Computed values

compound; space group; functional; result
trigonal AgBiZnF6; P-31c; r2SCAN; "mean Bader basin volume (Ag) 20.8 Å³; mean Bader basin volume (Bi) 18.4 Å³; mean Bader basin volume (Zn) 8.7 Å³; mean Bader basin volume (F) 15.0 Å³"
triclinic SbH3SO4F6; P-1; r²SCAN+rVV10; "mean Bader basin volume (Sb) 8.1 Å³; mean Bader basin volume (H) 1.2 Å³; mean Bader basin volume (S) 3.6 Å³; mean Bader basin volume (O) 16.1 Å³; mean Bader basin volume (F) 15.0 Å³"
monoclinic LiInMo2O8; P2_1/c; r2SCAN; "mean Bader basin volume (Li) 3.4 Å³; mean Bader basin volume (In) 11.4 Å³; mean Bader basin volume (Mo) 11.0 Å³; mean Bader basin volume (O) 17.3 Å³"
rhombohedral perovskite BiAlO3; -; r2SCAN; "mean Bader basin volume (Bi) 16.5 Å³; mean Bader basin volume (Al) 3.2 Å³; mean Bader basin volume (O) 12.0 Å³"
orthorhombic OsCl4; Cmmm; r²SCAN+rVV10; "mean Bader basin volume (Os) 14.0 Å³; mean Bader basin volume (Cl) 25.6 Å³"
orthorhombic BaNiSb2; Cmcm; r²SCAN+rVV10; "mean Bader basin volume (Ba) 26.4 Å³; mean Bader basin volume (Ni) 15.9 Å³; mean Bader basin volume (Sb) 30.7 Å³"
monoclinic YTiTaO6; P2_1/c; r2SCAN; "mean Bader basin volume (Y) 11.9 Å³; mean Bader basin volume (Ti) 7.2 Å³; mean Bader basin volume (Ta) 9.2 Å³; mean Bader basin volume (O) 12.9 Å³"
orthorhombic LiSn3Cl7; C222_1; r²SCAN+rVV10; "mean Bader basin volume (Li) 3.7 Å³; mean Bader basin volume (Sn) 24.5 Å³; mean Bader basin volume (Cl) 32.1 Å³"
LaMgRu; P-62m; r2SCAN; "mean Bader basin volume (La) 23.2 Å³; mean Bader basin volume (Mg) 7.4 Å³; mean Bader basin volume (Ru) 35.4 Å³"
hexagonal ScTe; P-6m2; r²SCAN+rVV10; "mean Bader basin volume (Sc) 13.7 Å³; mean Bader basin volume (Te) 36.9 Å³"
D022 HfAl3; -; r2SCAN; "mean Bader basin volume (Hf) 17.0 Å³; mean Bader basin volume (Al) 17.0 Å³"
rhombohedral La2FeSnO6; R-3; r²SCAN+U; "mean Bader basin volume (La) 18.2 Å³; mean Bader basin volume (Fe) 9.1 Å³; mean Bader basin volume (Sn) 9.4 Å³; mean Bader basin volume (O) 12.8 Å³"
tetragonal Fe3NiPt12; P4/mmm; r2SCAN; "mean Bader basin volume (Fe) 9.5 Å³; mean Bader basin volume (Ni) 10.1 Å³; mean Bader basin volume (Pt) 16.2 Å³"
trigonal Ba3NiGe2O8; P-3m1; r²SCAN+U; "mean Bader basin volume (Ba) 22.7 Å³; mean Bader basin volume (Ni) 9.1 Å³; mean Bader basin volume (Ge) 7.7 Å³; mean Bader basin volume (O) 14.4 Å³"
orthorhombic RbTl4Br5; Immm; r²SCAN+rVV10; "mean Bader basin volume (Rb) 28.6 Å³; mean Bader basin volume (Tl) 33.3 Å³; mean Bader basin volume (Br) 41.0 Å³"
trigonal Na2LiIrH6; P-3m1; r2SCAN; "mean Bader basin volume (Na) 10.1 Å³; mean Bader basin volume (Li) 3.6 Å³; mean Bader basin volume (Ir) 21.1 Å³; mean Bader basin volume (H) 11.7 Å³"
monoclinic VTeS2; P2/m; r²SCAN+rVV10; "mean Bader basin volume (V) 8.5 Å³; mean Bader basin volume (Te) 35.0 Å³; mean Bader basin volume (S) 22.9 Å³"
monoclinic InGa6Sn2; C2/m; r2SCAN; "mean Bader basin volume (In) 25.7 Å³; mean Bader basin volume (Ga) 21.0 Å³; mean Bader basin volume (Sn) 27.6 Å³"
Sr2Au15In2; R-3m; r2SCAN; "mean Bader basin volume (Sr) 18.6 Å³; mean Bader basin volume (Au) 20.7 Å³; mean Bader basin volume (In) 19.8 Å³"
monoclinic CsRbMgI4; P2_1/m; r²SCAN+rVV10; "mean Bader basin volume (Cs) 41.9 Å³; mean Bader basin volume (Rb) 30.7 Å³; mean Bader basin volume (Mg) 6.9 Å³; mean Bader basin volume (I) 59.2 Å³"
SrAu2As4; Fddd; r²SCAN+rVV10; "mean Bader basin volume (Sr) 20.2 Å³; mean Bader basin volume (Au) 28.9 Å³; mean Bader basin volume (As) 23.0 Å³"
monoclinic Eu2Ge2Se5; P2_1/c; r²SCAN+rVV10; "mean Bader basin volume (Eu) 21.1 Å³; mean Bader basin volume (Ge) 16.1 Å³; mean Bader basin volume (Se) 31.1 Å³"
tetragonal Mg2Rh2As; P4/mbm; r2SCAN; "mean Bader basin volume (Mg) 6.1 Å³; mean Bader basin volume (Rh) 24.8 Å³; mean Bader basin volume (As) 21.0 Å³"
triclinic NaMo6Cl13; P-1; r²SCAN+U+rVV10; "mean Bader basin volume (Na) 9.6 Å³; mean Bader basin volume (Mo) 13.1 Å³; mean Bader basin volume (Cl) 29.0 Å³"
C17H23Cl2N3O2Zn; P1; r²SCAN+rVV10; "mean Bader basin volume (N) 13.0 Å³; mean Bader basin volume (H) 6.5 Å³; mean Bader basin volume (Zn) 11.1 Å³; mean Bader basin volume (C) 8.6 Å³; mean Bader basin volume (O) 15.1 Å³; mean Bader basin volume (Cl) 33.1 Å³"
orthorhombic Y2SnSe4; Cmcm; r²SCAN+rVV10; "mean Bader basin volume (Y) 15.2 Å³; mean Bader basin volume (Sn) 24.3 Å³; mean Bader basin volume (Se) 34.1 Å³"
RaSr3Pb2; Pmc21; r2SCAN; "mean Bader basin volume (Ra) 39.4 Å³; mean Bader basin volume (Sr) 25.3 Å³; mean Bader basin volume (Pb) 68.3 Å³"
monoclinic Cu2AgAu2Ga2; C2/m; r2SCAN; "mean Bader basin volume (Cu) 12.1 Å³; mean Bader basin volume (Ag) 16.4 Å³; mean Bader basin volume (Au) 19.8 Å³; mean Bader basin volume (Ga) 13.1 Å³"
orthorhombic C12H12NaO12Tb; C222_1; r²SCAN+rVV10; "mean Bader basin volume (Na) 8.7 Å³; mean Bader basin volume (Tb) 13.2 Å³; mean Bader basin volume (H) 4.0 Å³; mean Bader basin volume (C) 8.4 Å³; mean Bader basin volume (O) 16.5 Å³"
rhombohedral Tl3VF6; R-3m; r²SCAN+U; "mean Bader basin volume (Tl) 30.5 Å³; mean Bader basin volume (V) 7.6 Å³; mean Bader basin volume (F) 14.9 Å³"
triclinic C20H20O6; P-1; r²SCAN+rVV10; "mean Bader basin volume (C) 9.2 Å³; mean Bader basin volume (H) 5.8 Å³; mean Bader basin volume (O) 16.1 Å³"
tetragonal Pd7GeP2; I4/mmm; r2SCAN; "mean Bader basin volume (Pd) 15.8 Å³; mean Bader basin volume (Ge) 14.5 Å³; mean Bader basin volume (P) 12.7 Å³"